Computed values

formula, symmetry, functional, theoretical band gap [eV], experiment
HfGe2F8, C2/m, HSE06 hybrid DFT, 6.09, -
Hg9S11Sr3Te, P1, HSE06 hybrid DFT, 2.25, -
Gd4O7S3Si2, I4_1/amd, HSE06 hybrid DFT, 3.39, -
Ca8CoMn15P16, P1, HSE06 hybrid DFT, 1.28, -
Cu9Mg2InSn4Te16, P-4, r2SCAN meta-GGA, 0.00, -
Ba2CaB2N4, R-3m, HSE06 hybrid DFT, 3.27, -
Ag2CsSSe3V, C2, r2SCAN meta-GGA, 0.80, -
HfO2, Pbca, r2SCAN meta-GGA, 4.93, HfO2 (phase not stated): band gap = 5.68 eV (approximate value)
Ge7HfSe16, P-4, HSE06 hybrid DFT, 2.01, -
AgClKNaSe, Cmc2_1, DD-RSH-CAM with spin-orbit coupling, 2.07, -
MgSO4, Cmcm, r2SCAN0, 9.25, -
Cs3Se4V, Pnma, HSE06 hybrid DFT, 2.40, -
ordered CaTe0.25S0.75, P2_1/m, HSE06 hybrid DFT, 2.22, -
GeIrO2, P-3, r2SCAN meta-GGA, 0.00, -
In5Se, C2/m, r2SCAN+rVV10, 0.00, -
BrGaSe, P3m1, HSE06 hybrid DFT, 2.60, -